Simulation summary

Formula, Symmetry, System, Method, Density of states within about 0.2 eV of the Fermi level [states/eV per atom]
Mo₂Co, "Fm-3m, no. 225", -, PBE, 1.297
AgCu₅Sn₂, "Amm2, no. 38", -, PBEsol, 0.255
Pt3TeSSe4, Cm, at 3 GPa, r²SCAN, 0.180
MoTaS₂Se₂, "P-6m2, no. 187", -, LDA, 0.443